DFT results

r²SCAN run on Si: silicon with 2 C and 2 O added, structure 16d729 finished: net change in energy since the start = -2.51 eV
PBEsol Born-Oppenheimer dynamics with relativistic knock-on kinematics run on ballistically displaced Tl in InP subjected to +1% strain finished: threshold electron beam energy for displacement damage = 475 keV
r²SCAN run on ZnBe₂O₃ (Cc, No. 9) finished: enthalpy of formation = -2.5 eV/atom
HSE run on Li₄AsCl (I4₁/amd, No. 141) finished: calculated bandgap energy = 2.6 eV